DFT results

DFT-HSE06 run on baddeleyite-type hafnium oxide, C-Zr pair (C_O–Zr_Hf), charge +1, spin 1/2, on the O site with 3 Hf at a mean 2.08 Å, about C1 symmetry, nucleus: Hf with 7 O at 2.05 to 2.24 Å, 2.99 Å from the atom with the most spin (remark: the isotropic part lacks core polarization) finished: ¹⁷⁷Hf Fermi contact hyperfine interaction = 7.38 MHz, ¹⁷⁷Hf anisotropic hyperfine parameter b (A∥ = a + 2b) = 0.98 MHz